Crystal; Space group; Functional; Result
SnIr2Sr2; C2/c, No. 15; r2SCAN+rVV10; mean atomic volume 24.4 Å3/atom
MgCu2-type Fe2Sc; -; DFT (r2SCAN); E_form -0.16 eV atom⁻¹